Calculated properties

- K2Ra2V3F12 (P-3m1, trigonal): r2SCAN+rVV10 density 5.44 g/cm³, energy above competing phases 28 meV/atom, cohesive energy 5.02 eV/atom
- BaPtSb (Pnma, orthorhombic): DFT-r2SCAN density 9.51 g/cm³, energy above competing phases 121 meV/atom, cohesive energy 4.39 eV/atom, states at Fermi level 0.58 per eV per atom
- LiAl(OH)4 (Pm, monoclinic): r2SCAN+rVV10 density 2.41 g/cm³, energy above competing phases 51 meV/atom, cohesive energy 4.42 eV/atom
- BaPbCu2O4 (I4mm, tetragonal): DFT-r2SCAN density 7.36 g/cm³, energy above competing phases 90 meV/atom, cohesive energy 4.35 eV/atom, states at Fermi level 0.07 per eV per atom